PbFe12O19 (P63/mmc) | HSE06 | calculated band gap Eg 2.82 eV [experimental value: band gap 2.3 eV]
BaEu₂ZnO₅ (Pnma, No. 62) | r2SCAN+D4 | net magnetization 1.33 Bohr magnetons per atom